Q: What does rev-vdW-DF2 give for TaBr2_ads → TaBr_ads + Br_ads on aluminum-terminated Al3Ta(110) (remark: this method puts whole depositions too far uphill)?
A: The surface reaction energy ΔE, each adsorbate in its own cell is 0.44 eV.

Task: estimate the rev-vdW-DF2 result for the surface reaction CH3CO_ads → CH3_ads + CO_ads over Mo(110) (remark: not checked against measurements).
Answer: surface reaction energy ΔE, each adsorbate in its own cell 0.00 eV

Q: What does rev-vdW-DF2 give for splitting of chemisorbed SiH2CH3 into adsorbed SiHCH3 and a hydrogen adatom on Si-terminated C54-type TiSi2(111) (remark: not checked against measurements)?
A: The surface reaction energy ΔE, each adsorbate in its own cell is -0.16 eV.

Q: What does r2SCAN+rVV10 give for the reaction P=O + H2O → P(OH)-OH of one molecule with one P=O bond in borophosphosilicate glass with three B and two P to 14 Si (modelled as Si28B6P4O75) (at one 1.45 Å bond picked as typical, with the attacked P bonded to O at 1.45, O at 1.57, O at 1.57 and O at 1.58 Å, and the double bond's O to P at 1.45 Å, the 2nd of 2 such) (remark: this method missed its lab check on reaction energies; the glass is a bond-switching model)?
A: The energy of reaction from the separated gas molecule and glass, negative when energetically favored is -0.02 eV.

Q: What does RPBE//rev-vdW-DF2 give for the elementary step *SiHN(C(CH3)(NCH(CH3)2))(CH(CH3)2) → *SiH + *iPr-amd on the Si termination of CoSi2(111) (iPr-amd: N,N'-diisopropylacetamidinate) (remark: not checked against measurements)?
A: The surface reaction energy ΔE, each adsorbate in its own cell is 0.10 eV.

Q: What does ωB97M-V//r2SCAN+rVV10 give for the reaction O-H* + Zr(NEtMe)4 → O-Zr(NEtMe)3* + HNEtMe (first ligand exchange) on α-cristobalite SiO2(101) with 4.9 single Si-OH groups per nm² (1.63 nm² supercell) (remark: not checked against measurements; other bonds change too)?
A: The net reaction energy including product desorption, from separated reactants to separated products is -2.97 eV, the energy of reaction from isolated reactants to adsorbed products, before any product desorbs is -3.27 eV and the desorption energy E_des (gaseous product) is 0.30 eV.

Task: estimate the RPBE//r2SCAN+rVV10 result for the reaction SiMe(NMe2)3 → SiMe(NMe2)2* + NMe2* (SiMe(NMe2)3 = tris(dimethylamino)(methyl)silane) on bare Cu(111) (0.88 nm² cell) (remark: not checked against measurements).
Answer: annealed-surface reaction energy, separated reactants to adsorbed products 2.38 eV

Task: estimate the optB88-vdW//rev-vdW-DF2 result for the reaction P2* → 2 P* on Si-terminated Mo3Si(110) (remark: not checked against measurements; a bond is so stretched that an adsorbate may be little more than its pieces).
Answer: surface reaction energy ΔE, each adsorbate in its own cell -0.22 eV

Task: estimate the optB88-vdW//r2SCAN+rVV10 result for the reaction Ta(NMe2)5 → C10H29N5Ta* + H* (by C-H scission, with the H going to the surface's N; Ta(NMe2)5 = pentakis(dimethylamido)tantalum) on bare (100) face of TiN (surface cell area 1.16 nm²) (remark: not checked against measurements).
Answer: reaction energy with the products still adsorbed, referenced to the separated reactants -1.01 eV

Task: estimate the rev-vdW-DF2 result for SiN* dissociation to N* and Si* on δ-Ni2Si(100) with Ni termination (indexed with b < a < c) (remark: not checked against measurements; the surface itself rearranges).
Answer: surface reaction energy ΔE, each adsorbate in its own cell 0.38 eV

Q: What does rev-vdW-DF2//r2SCAN+rVV10 give for the reaction SiH2Cl* → SiH2* + Cl* (decomposition of an adsorbed fragment; the group's Cl moves to a surface Si atom that is three or more bonds from its site, and its Si atom bonds to a surface Si atom that is two bonds from its site) at the two atoms of one dimer (Si-SiH2Cl and Si-Cl) on otherwise pristine Si(001)-2×1 surface except for one Ge atom located just underneath the site (2.36 nm² supercell) (remark: not checked against measurements)?
A: The reaction energy for forming the product at the most favorable site found is -0.80 eV.

Task: estimate the rev-vdW-DF2 result for the reaction CH3CH(CH3)NH2* → CH3CH(CH3)NH* + H* on Al/Ni-terminated NiAl(110) (remark: not checked against measurements).
Answer: surface reaction energy ΔE, each adsorbate in its own cell 0.14 eV